First-principles data

| Formula | Symmetry | System | Functional | Remark | Result |
|---|---|---|---|---|---|
| amorphous SiO2 with 4.1 OH per nm² | - | reaction O-H* + SiH3(nBu) → O-SiH2(nBu)* + H2 (SiH3(nBu) = butylsilane), 1.45 nm² cell | optB88-vdW//r2SCAN+rVV10 | not checked against measurements; one patch of a glass that a learned potential made; the slab has a lower form | reaction energy from the separated reactants to the adsorbed products -1.68 eV; net reaction energy with reactants and products at infinite separation -1.63 eV; gaseous product desorption energy 0.05 eV |
| Ir | #225 | S in an interstitial position (S_i), energetically preferred site, S with 6 neighboring Ir | DFT-r2SCAN | rough, from a coarse k-mesh | relaxation volume 19.4 Å^3 |
| zinc-blende GaP | F-43m | Na on Ga's site, charge -2, no free-carrier scattering, 1e20 defects/cm³ | r2SCAN + T-matrix and Boltzmann transport | this method missed its lab check on dopants that give free carriers | lattice thermal conductivity κ_L at 300 K in the mass-only approximation for defect scattering 76.2 W m⁻¹ K⁻¹ |
| Au substituting for Si at the Σ7 (321)[-111] symmetric tilt grain boundary in diamond-cubic Si | - | substituting on the most open Si site, charge 0, one solute atom per 1.66 nm² | DFT-r2SCAN | not checked against measurements | solute segregation energy, referenced to a substitutional site in bulk Si (negative values favour segregation) -0.93 eV |
| a free-standing (001) film of 6 cation layers cut from non-polar orthorhombic (Pbcn) HfO2 | - | indexed on a 4.9 × 5.7 × 5.2 Å cell, with 1 H2O taken up on each face per 28 Å² cell | r2SCAN+rVV10 | not checked against measurements | mean bond length in cation plane 1 from each surface, averaged over both sides 2.055 Å; mean bond length in cation plane 2 from each surface, averaged over both sides 2.078 Å; mean bond length in cation plane 3 from each surface, averaged over both sides 2.082 Å |
| the reaction CH3NCH* → CH3NC* + H* on Si/Ti-terminated C54-TiSi2(131) (axes a < b < c) | - | - | optB88-vdW//rev-vdW-DF2 | not checked against measurements | reaction energy at infinite separation of the adsorbed species 0.44 eV |
| Cl adatom on freestanding monolayer buckled arsenene | - | - | DFT-HSE06 | such sites, shapes and spins missed their lab check | net magnetic moment from spin at q = +1 0.0 Bohr magnetons; distance from Cl to the nearest As atom, charge state q = +1 2.17 Å; Cl height above the top atomic layer in charge state +1 1.68 Å; Bader (QTAIM) charge of the Cl atom, q = +1 -0.44 e; net magnetic moment from spin at q = 0 1 Bohr magnetons; distance from Cl to the nearest As atom, charge state q = 0 2.33 Å |
| an O vacancy near the interface of amorphous ZrO2 on amorphous Al2O3 | - | 4.2 Å into the amorphous Al2O3 from interface 2, at a site bonded to 3 Al | DFT-HSE06 | one site in one model; this method missed its lab check | Fermi-contact term A_iso for Al-27, atom of highest spin density, q = +1 351.4 MHz |
| AlMe3 adsorbed on amorphous InGaZnO4 with 6.9 OH per nm² | - | coverage 0.86 per nm², reacted: split into AlC2H6 (on O) and CH3 (on Ga), 1 Al-C bond opened | RPBE-D3//r2SCAN+rVV10 | not checked against measurements; one small patch, and a learned potential made the glass; counts from the monomer, though the vapour can be largely dimers; the surface is metastable, as it has a lower form; other products may be lower | reactive chemisorption energy, gas-phase reference (negative = exothermic) -2.53 eV |
| V–O bond cleavage in VO(OH)2-OVO(OH)2 (a cluster model of V2O5) by H2O2 in aqueous solution with the reagent's O–O bond left intact | - | 3 extra explicit H2O, [etchant] = 1 M, incoming ligand coordinates to the metal first | r2SCAN-D4/SMD//B3LYP-D4 | this method missed its lab check; the metal has fewer neighbors than in many solids, so may react far more easily than its film; the metal may hold too few waters; ωB97M-V's barriers on metals are below measured ones; forms with a further bridge, which can be much lower, were left out | largest free energy barrier at 25 °C measured from the reactants or any preceding minimum 56.8 kJ/mol; log10(k_Eyring/s⁻¹) per bond at 25 °C with 1 mol/L etchant 2.9 |
| AlH(CH3)2 adsorbate on Al3Ta(110), Al-terminated | - | - | rev-vdW-DF2 | this method missed its lab check | adsorption energy E_ads (negative = bound) -1.70 eV; formation energy, ΔE_form, using solid Al, CH4 gas and H2 gas as references 0.09 eV |
| amorphous 1:2:1 indium-gallium-zinc oxide | - | In atom (bonded to 6 O; 4.00 Å from the defect) at interstitial H (charge -1; as a hydroxyl; nearest metals Ga at 2.5 Å, Ga at 2.6 Å, Ga at 2.9 Å, Ga at 3.0 Å and Zn at 3.2 Å) | LAK on r2SCAN geometries | such values missed their lab check, which had only other elements; a learned potential made the glass; metals trap two of the electrons, and in HSE06 such forms are almost never as stable as charge +1 | ¹¹⁵In C_Q 103 MHz |
| InP (F-43m) with C on 3.7% of the In sites (7.3×10²⁰ cm⁻³) | - | periodic array of neutral dopants, at the undoped r2SCAN+rVV10 lattice, site symmetry 3m, no spin-orbit coupling | TASK on r2SCAN geometries | not checked against measurements; another form is close in energy, and other methods may prefer it | doping-induced shift of the lowest level of the split valence band edge (majority spin) -0.200 eV; majority-spin VB edge spectral weight in the lowest split component 9 %; shift of the second-lowest majority-spin VBM-derived level upon doping -0.019 eV; spectral weight of the second-lowest VBM-derived level (majority spin) 60 %; shift on doping of the third-lowest level into which the valence band edge splits (majority spin) 0.512 eV; spectral weight of the third-lowest level into which the valence band edge splits (majority spin) 18 % |
| decomposition of the SiN adsorbate to N and Si adatoms on silicon-terminated tetragonal MoSi2(112) | - | - | harmonic transition-state theory on r2SCAN+rVV10//rev-vdW-DF2 | the same calculation in rev-vdW-DF2 missed its lab check on barriers; the surface itself rearranges; the saddle has no imaginary mode on a rigid slab | log₁₀ of the forward rate constant k_f (s⁻¹) at 200 °C 6.8; log₁₀ of the forward rate constant k_f (s⁻¹) at 300 °C 7.9; log₁₀ of the forward rate constant k_f (s⁻¹) at 400 °C 8.7; log10 of the reverse rate constant in s⁻¹ at 300 °C, per site at unit coverages 7.5 |
| perovskite SrTiO3 with 1 Sr vacancy and 1 O vacancy in 8 formula units | - | lowest arrangement found, stress-free, space group Cm | DFT-PBEsol | not checked against measurements | calculated electronic band gap 1.99 eV |
| SiF3 on the bare copper (111) surface | - | associative (non-dissociative) adsorption at 1.14 nm⁻² | rev-vdW-DF2 | the same calculation in r2SCAN+rVV10 missed its lab check | adsorption energy (negative if bound) -2.26 eV |
| amorphous In-Ga-Zn oxide (In:Ga:Zn = 5:1:6) | - | - | DFT-r2SCAN | a learned potential made the glass | proportion of O atoms with CN = 3 24 %; proportion of O atoms with CN = 4 75 %; proportion of O atoms with CN = 5 1 %; proportion of O atoms with CN = 6 0 % |
| the gas-phase dissociative ionization e⁻ + GaMe(NMe2) → GaMe + NMe2⁺ + 2 e⁻ | - | - | r2SCAN-D4//ωB97X-D3(BJ) | not checked against measurements; a ground state's spin is unsure; the ion is taken intact, though it has a lower isomer | reaction threshold energy from thermochemistry at 0 K 10.20 eV |
| gallium zinc oxide (amorphous, 1 Ga per 1 Zn) | - | O atom (neighbours Ga at 1.87 Å (which has 4 O), Zn at 1.99 Å (3 O), Ga at 2.10 Å (5 O), Zn at 2.18 Å (4 O); 3.2 Å from the defect) at an O vacancy (charge +1; the missing O was bonded to 1 Ga and 3 Zn; nearest metals Zn at 1.9 Å, Zn at 2.0 Å, Zn at 2.1 Å, Ga at 2.1 Å and Ga at 3.2 Å) | DFT-r2SCAN | not checked against measurements; a learned potential made the glass; this form is never the stable one in HSE06 | one-third of the trace of the ¹⁷O hyperfine tensor -46.6 MHz; oxygen-17 principal hyperfine parameter A of smallest magnitude -38.9 MHz; intermediate-magnitude principal value of the ¹⁷O hyperfine tensor -39.2 MHz; principal ¹⁷O HFCC (largest in magnitude) -61.7 MHz |
| a-TiO2 with an OH site density of 4.1 sites/nm² | - | reaction O-H* + MoO2Br2 → O-MoO2Br* + HBr, surface cell area 1.46 nm², p = 10 Pa | transition-state theory on ωB97M-V//r2SCAN+rVV10 | r2SCAN+rVV10 missed its lab check on sticking probabilities; a higher saddle may lie on the way; a lower path may exist; one patch of a glass that a learned potential made | log10 of the net rate per site in s⁻¹ at 150 °C, ignoring competing reactions 4.2; log10 of the net rate per site in s⁻¹ at 250 °C, ignoring competing reactions 4.1; log10 of the net rate per site in s⁻¹ at 350 °C, ignoring competing reactions 4.1; log10 of the net rate per site in s⁻¹ at 450 °C, ignoring competing reactions 3.9 |
| W2C | #162 | vacancy-mediated migration of Ti, on the W sublattice, in a pair with one W vacancy | DFT-r2SCAN | - | net atomic charge of Ti from Bader analysis, lowest-energy state 1.50 e; local magnetic moment on Ti in the most stable configuration 0.0 Bohr magnetons; relaxation volume in the lowest-energy state -4.0 Å^3; closest Ti-C contact in the lowest-energy structure 2.11 Å |
| a-Ga2O3 | - | Ga atom (neighbours O at 1.88, 1.89, 1.90, 2.01 and 2.09 Å; nearest metal Ga at 2.80 Å; 4.26 Å from the defect) at an O vacancy (charge +1; the missing O was bonded to 2 Ga; nearest metals Ga at 1.8 Å, Ga at 1.9 Å, Ga at 2.6 Å, Ga at 3.6 Å and Ga at 3.6 Å) | HSE06 on r2SCAN geometries | a learned potential made the glass; the structure isn't a minimum in HSE06; this form is never the stable one in HSE06 | N_s↑ − N_s↓ in the atom's PAW sphere 0.001 electrons; spin-up minus spin-down p occupancy of the atom's PAW sphere 0.002 electrons; d contribution to the atomic spin moment inside the PAW sphere 0.000 electrons |
| indium zinc oxide (amorphous, 1 In per 5 Zn) | - | O atom (bonded to 4 Zn; 2.97 Å from the defect) at an O vacancy holding one H (charge -1; as H on metal; the missing O was bonded to 4 Zn; nearest metals Zn at 1.8 Å, Zn at 1.9 Å, Zn at 2.4 Å, Zn at 2.6 Å and Zn at 3.2 Å) | LAK on r2SCAN geometries | such values missed their lab check; a learned potential made the glass; it may ionize in a larger cell; metals trap two of the electrons, and in HSE06 such forms are almost never as stable as charge +1; the sign means little, as η is near 1 | ¹⁷O quadrupole coupling constant (C_Q) 2.09 MHz |
| gaseous trimethylantimony (SbMe3) | - | Sb atom (bonded to 3 C), molecule in vacuo | r2SCAN+rVV10 | - | bond length d(Sb-C) 2.16 Å |